{"formula": "Al1 O1 P1 Zn1", "sg": "No. 29", "xc": "PBEsol+D3", "reciprocal of the direction-averaged inverse hole effective mass [mₑ]": 0.765}
{"formula": "InGaPSb", "sg": "P3m1", "case": "+6.75% shear strain between [0001] and [1-100]", "xc": "MACE-MPA-0 (machine-learned potential)", "strain energy [meV per atom]": 8.481, "τ_shear [GPa]": 1.404}
{"formula": "Ni4InSn7", "sg": "P-43m", "xc": "DFT-HSE06", "GH [GPa]": 44.46, "isotropic Young's modulus in the Voigt–Reuss–Hill (VRH) scheme [GPa]": 114.9, "ω_max(Γ) of the simulation cell [1/cm]": 189.9, "Poisson's ratio (Hill)": 0.293, "longitudinal sound velocity vl (polycrystalline) [km s⁻¹]": 4.293, "aggregate shear-wave velocity VS [km s⁻¹]": 2.325}
{"formula": "Na2PbSnCl6", "sg": "R3", "case": "-2% uniaxial strain along [0001]", "xc": "AM05", "mean atomic volume [Å^3/atom]": 28.8}